Formula  Space group  Case  Method  Remark  Result  experiment
RbTaF6  R-3m  -  PBEsol  -  onset of strong absorption (10 per μm) 6.612 eV; reflectance at 589 nm 4.153 %; refractive index at 589 nm 1.512; extinction coefficient at 589 nm 0.000; refractive index at 193 nm 2.027; extinction coefficient at 193 nm 0.016  -
SrZrTeO6  P312  at 6 GPa  TPSS  -  onset of strong absorption (10 per μm) 4.163 eV; reflectance at 589 nm 11.57 %; refractive index at 589 nm 2.031; extinction coefficient at 589 nm 0.000; refractive index at 193 nm 2.260; extinction coefficient at 193 nm 0.625  -
AlB2Ga2N5  Imm2, no. 44  +1.8% shear strain between [010] and [001]  PBEsol  -  onset of strong absorption (10 per μm) 4.454 eV; reflectance at 589 nm 17.09 %; refractive index at 589 nm 2.410; extinction coefficient at 589 nm 0.000; refractive index at 193 nm 3.052; extinction coefficient at 193 nm 0.800  -
C5N4  R3c, no. 161  -  HSE06+D3  -  onset of strong absorption (10 per μm) 7.919 eV; reflectance at 589 nm 5.491 %; refractive index at 589 nm 1.612; extinction coefficient at 589 nm 0.000; refractive index at 193 nm 1.891; extinction coefficient at 193 nm 0.000  -
Cd2PbRb2Se4  C2/m, no. 12  -  mBJ  -  onset of strong absorption (10 per μm) 3.257 eV; reflectance at 589 nm 18.73 %; refractive index at 589 nm 2.526; extinction coefficient at 589 nm 0.000; refractive index at 193 nm 1.926; extinction coefficient at 193 nm 1.421  -
scheelite-type lutetium orthovanadate  I41/a, no. 88  -  MS1  -  onset of strong absorption (10 per μm) 3.481 eV; reflectance at 589 nm 18.46 %; refractive index at 589 nm 2.507; extinction coefficient at 589 nm 0.000; refractive index at 193 nm 2.083; extinction coefficient at 193 nm 1.208  -
HSScSe  Cmc21, no. 36  -  HSEsol  doubtful: the result may have an error that comes from the set-up or the analysis  onset of strong absorption (10 per μm) 2.998 eV; reflectance at 589 nm 19.15 %; refractive index at 589 nm 2.556; extinction coefficient at 589 nm 0.000; refractive index at 193 nm 1.732; extinction coefficient at 193 nm 1.321  -
H8TiN2F6  P-3m1  -  rev-vdW-DF2  -  onset of strong absorption (10 per μm) 4.951 eV; reflectance at 589 nm 6.219 %; refractive index at 589 nm 1.665; extinction coefficient at 589 nm 0.000; refractive index at 193 nm 1.270; extinction coefficient at 193 nm 0.392  -
AsBiCa2OSr2  I4mm, no. 107  +1.5% biaxial strain in the (110) plane  r²SCAN  -  onset of strong absorption (10 per μm) 2.315 eV; reflectance at 589 nm 29.10 %; refractive index at 589 nm 3.324; refractive index at 193 nm 1.226; extinction coefficient at 193 nm 1.725  -
AcLi2NaP2  P-3m1, no. 164  -  r²SCAN  -  onset of strong absorption (10 per μm) 1.823 eV; reflectance at 589 nm 31.95 %; refractive index at 589 nm 3.435; extinction coefficient at 589 nm 0.722; refractive index at 193 nm 1.387; extinction coefficient at 193 nm 2.451  -
ZnTe (zinc telluride)  P42/mnm, no. 136  +1.5% shear strain between [110] and [001]  PBEsol  -  onset of strong absorption (10 per μm) 2.573 eV; reflectance at 589 nm 29.68 %; refractive index at 589 nm 3.375; extinction coefficient at 589 nm 0.240; refractive index at 193 nm 1.234; extinction coefficient at 193 nm 2.359  unstrained ZnTe (cubic, point group -43m, F-43m): refractive index = 3.01 (single crystal, at 616 nm)
BaFeO6Sb  P312, no. 149  on the lattice of BaRuSbO6  PBEsol  -  onset of strong absorption (10 per μm) 1.498 eV; reflectance at 589 nm 25.75 %; refractive index at 589 nm 2.566; extinction coefficient at 589 nm 1.053; refractive index at 193 nm 1.325; extinction coefficient at 193 nm 0.673  -
C4HfSi3  Amm2, no. 38  Amm2 order  AK13  -  onset of strong absorption (10 per μm) 3.253 eV; reflectance at 589 nm 25.88 %; refractive index at 589 nm 3.071; extinction coefficient at 589 nm 0.000; refractive index at 193 nm 2.820; extinction coefficient at 193 nm 1.905  -
PbSe2Zn  Pmc21, no. 26  -  HSE06  -  onset of strong absorption (10 per μm) 3.046 eV; reflectance at 589 nm 22.32 %; refractive index at 589 nm 2.791; extinction coefficient at 589 nm 0.000; refractive index at 193 nm 1.761; extinction coefficient at 193 nm 1.854  -
La7O12Y  Pm, no. 6  at 3 GPa  PBEsol  -  onset of strong absorption (10 per μm) 4.037 eV; reflectance at 589 nm 17.14 %; refractive index at 589 nm 2.413; extinction coefficient at 589 nm 0.000; refractive index at 193 nm 2.466; extinction coefficient at 193 nm 1.202  -
chalcopyrite-type zinc tin phosphide  -  +1% biaxial strain in the (001) plane  PBEsol  -  onset of strong absorption (10 per μm) 1.797 eV; reflectance at 589 nm 43.50 %; refractive index at 589 nm 4.364; extinction coefficient at 589 nm 1.458; refractive index at 193 nm 1.233; extinction coefficient at 193 nm 2.543  -
AgInTe2  Pca21  -  mBJ  -  onset of strong absorption (10 per μm) 1.594 eV; reflectance at 589 nm 28.51 %; refractive index at 589 nm 2.954; extinction coefficient at 589 nm 0.945; refractive index at 193 nm 1.505; extinction coefficient at 193 nm 1.912  AgInTe2 (chalcopyrite, I-42d): refractive index = 3.4
alpha-quartz SiO2  P3221  +2.4% shear strain between [11-20] and [0001]  PBEsol  -  onset of strong absorption (10 per μm) 7.511 eV; reflectance at 589 nm 5.392 %; refractive index at 589 nm 1.605; extinction coefficient at 589 nm 0.000; refractive index at 193 nm 1.812; extinction coefficient at 193 nm 0.001  unstrained SiO2 (quartz, P3121): refractive index = 1.544 (optical frequencies)
Ca2BiSbO6  R-3  -  MS2  -  onset of strong absorption (10 per μm) 3.257 eV; reflectance at 589 nm 15.99 %; refractive index at 589 nm 2.333; extinction coefficient at 589 nm 0.000; refractive index at 193 nm 1.853; extinction coefficient at 193 nm 1.075  -
BS  P-3m1  -  HSE06+D3(BJ)  -  onset of strong absorption (10 per μm) 4.720 eV; reflectance at 589 nm 17.81 %; refractive index at 589 nm 2.460; extinction coefficient at 589 nm 0.000; refractive index at 193 nm 3.206; extinction coefficient at 193 nm 1.004  -
Mg2Cd2S3Se  Pmm2  -  r²SCAN  -  onset of strong absorption (10 per μm) 3.804 eV; reflectance at 589 nm 16.39 %; refractive index at 589 nm 2.361; extinction coefficient at 589 nm 0.000; refractive index at 193 nm 2.444; extinction coefficient at 193 nm 1.532  -
Ba2BiO6Ta  R-3, no. 148  at 2 GPa  DD-RSH-CAM  -  onset of strong absorption (10 per μm) 4.688 eV; reflectance at 589 nm 13.87 %; refractive index at 589 nm 2.187; extinction coefficient at 589 nm 0.000; refractive index at 193 nm 3.030; extinction coefficient at 193 nm 0.988  -
CdMg4O6Zn  C2, no. 5  -  DD-PBE0  -  onset of strong absorption (10 per μm) 5.689 eV; reflectance at 589 nm 7.843 %; refractive index at 589 nm 1.778; extinction coefficient at 589 nm 0.000; refractive index at 193 nm 2.062; extinction coefficient at 193 nm 0.276  -
SbF3  Ama2  -  rev-vdW-DF2  -  onset of strong absorption (10 per μm) 4.756 eV; reflectance at 589 nm 9.360 %; refractive index at 589 nm 1.882; extinction coefficient at 589 nm 0.000; refractive index at 193 nm 1.833; extinction coefficient at 193 nm 0.821  refractive index = 1.667 (at 589 nm, greatest principal value)